With r²SCAN with HSE06's shift, we obtain for amorphous La50Ta38Pb12 oxide (remark: a learned potential made the glass) a computed Tauc gap energy ET of 4.47 eV and an index of refraction at 633 nm of 2.112.
With a learned potential, we obtain for amorphous Ge36As19S45 a density of 3.565 g cm⁻³, an atomic number density of 39.17 atoms/nm³ and an average coordination number of 2.877.
Calculations on amorphous Si95Al5 oxide with HSE (remark: a learned potential made the glass) yield a computed band gap (tail states included) of 6.45 eV.
Calculations on Zr3Si2 glass with r²SCAN (remark: a learned potential made the glass) yield a density of 5.654 g cm⁻³, an average coordination number of 11.8, an average nearest-neighbor bond length of 3.017 angstrom and a per-atom formation energy of -0.624 eV/atom.
With r²SCAN+rVV10, we obtain for gallium-germanium-antimony-sulfur glass (6 at.% Ga, 32 at.% Ge, 31 at.% Sb and 31 at.% S) (remark: a learned potential made the glass) a density of 4.782 g cm⁻³, a Young's modulus of elasticity of 41.4 GPa, an average coordination number of 3.20, an average nearest-neighbor bond length of 2.540 angstrom and a per-atom formation energy of -0.104 eV/atom.
With r²SCAN with HSE06's shift, we obtain for Zn21Ge12.1Si7.3O59.7 glass (remark: a learned potential made the glass) an index of refraction at 633 nm of 1.805.
With r²SCAN, we obtain for glassy iron-yttrium-cobalt (67 at.% Fe, 19 at.% Y and 14 at.% Co) (remark: a learned potential made the glass) a density of 6.724 g cm⁻³, an average coordination number of 12.1, an average nearest-neighbor bond length of 2.764 angstrom and a per-atom formation energy of 0.0898 eV/atom.
Calculations on amorphous Hf95Si5 oxynitride with 50% N with r²SCAN with HSE06's shift (remark: a learned potential made the glass) yield a computed Tauc gap energy ET of 3.26 eV and an index of refraction at 633 nm of 2.474.
With r²SCAN with HSE06's shift, we obtain for amorphous Ge25In15Te33Se27 (remark: a learned potential made the glass; this method failed a lab check: Tauc gap, between like materials) a computed Tauc gap energy ET of 0.838 eV.
Calculations on amorphous As5Se45S40Te10 with r²SCAN with HSE06's shift (remark: a learned potential made the glass; this method failed a lab check: Tauc gap, between like materials) yield a computed Tauc gap energy ET of 1.41 eV.
Calculations on glassy iron-cobalt-yttrium-boron (62 at.% Fe, 20 at.% Co, 5 at.% Y and 13 at.% B) with r²SCAN (remark: a learned potential made the glass) yield a density of 7.357 g cm⁻³, an average coordination number of 12.1, an average nearest-neighbor bond length of 2.546 angstrom and a per-atom formation energy of 0.0415 eV/atom.
With r²SCAN+rVV10, we obtain for Ta20.1W7.4O72.5 glass (remark: a learned potential made the glass) a density of 6.981 g cm⁻³, a Young's modulus of elasticity of 72.9 GPa, an average coordination number of the cations of 5.53, an average nearest-neighbor bond length of 1.928 angstrom and a per-atom formation energy of -2.78 eV/atom.